Calculations on interstitial H near the interface of monoclinic HfO2(001) on amorphous SiO2 (0.5 Å into the amorphous SiO2 from interface 1, bonded to 1 O at charge +1, bonded to 2 Hf at charge -1) with DFT-HSE06 (remark: one site in one model; the H stays a proton, with its electrons on the stack's own atoms; its depth differs with its charge; this method missed its lab check) yield an effective correlation energy U (charge 0) of -2.16 eV.
Calculations on O at an interstitial site in amorphous In-Ga-Zn oxide (In:Ga:Zn = 2:3:1 at. ratio) (at a site where it rests at charge 0 as a peroxide ion, with O bonded to In at 2.12 Å, In at 2.19 Å, and O bonded to Ga at 2.00 Å, Ga at 2.03 Å) with DFT-r2SCAN (remark: a learned potential made the glass; not checked against measurements, and a related check on crystals missed; a single hole may be bound too weakly; one site in one model) yield an effective correlation energy U of -0.22 eV.
With DFT-r2SCAN, we obtain for the C interstitial near the SiO<sub>2</sub>/4H-SiC(11-20) interface (in amorphous SiO<sub>2</sub>, 0.9 Å from interface 1, coordinated by 1 C and 2 Si in charge state +2 and by 1 C and 2 Si in charge state -2) (remark: one site in one model; includes a wider rearrangement of the stack; the defect moves or rebonds away from this site; the same calculation in HSE06 missed its lab check) an effective correlation energy U (charge 0) of 1.22 eV.
With DFT-r2SCAN, we obtain for substitutional N at the O site in amorphous InGaZnO<sub>4</sub> quenched at 270 K/ps (O site originally coordinated by Ga (1.84 Å), two Zn (2.05 and 2.18 Å) and In (2.14 Å)) (remark: a learned potential made the glass; not checked against measurements, and a related check on crystals missed; a single hole may be bound too weakly; one site in one model; the holes would rather be in the valence band) an effective correlation energy U of 0.64 eV.